| Crystal | Space group | Functional | Result |
|---|---|---|---|
| Sc5SiSe4S | C2/m | DFT (r2SCAN) | avg. distance from Se to its 4 NNs 2.734 Å; avg. distance from S to its 4 NNs 2.588 Å |
| Mg2Hg4S2TeSe3 | P1 | hybrid DFT (HSE06) | avg. distance from Se to its 4 NNs 2.642 Å |